Simulation summary

trigonal SSeV (P3m1)
functional: r2SCAN+D3(BJ)
D(E) averaged from about 0.4 eV below to about 0.4 eV above EF: 0.251 states/eV per atom
spin polarization near EF: -25.15 %
maximum local spin moment: 1.048 μ_B

HfZr3V4Ge4 (I4mm)
functional: SOGGA
D(E) averaged from about 0.4 eV below to about 0.4 eV above EF: 0.484 states/eV per atom

monoclinic Mo3Se6TaTe2 (P2/m)
functional: MS-B86bl
D(E) averaged from about 0.4 eV below to about 0.4 eV above EF: 0.512 states/eV per atom

trigonal ordered SnS0.5Se1.25Te0.25 (P3m1)
functional: DFT-LDA
D(E) averaged from about 0.4 eV below to about 0.4 eV above EF: 0.202 states/eV per atom

rhombohedral CaCdRuZn3 (R3m)
functional: r2SCAN+D3(BJ)
D(E) averaged from about 0.4 eV below to about 0.4 eV above EF: 0.347 states/eV per atom

monoclinic CCrN2Nb2 (Pm)
functional: HISS
D(E) averaged from about 0.4 eV below to about 0.4 eV above EF: 0.199 states/eV per atom

orthorhombic Nb2Ti6VZn3 (Cmmm), +2.4% biaxial strain in the (001) plane, other dimensions held
functional: SOGGA11
D(E) averaged from about 0.4 eV below to about 0.4 eV above EF: 1.437 states/eV per atom
E(ε) − E(0): 11.37 meV per atom
average in-plane stress (σxx + σyy)/2 (tensile > 0): 4.964 GPa

trigonal MoN6Ti5 (P-3m1)
functional: r2SCAN+SOC
D(E) averaged from about 0.4 eV below to about 0.4 eV above EF: 0.465 states/eV per atom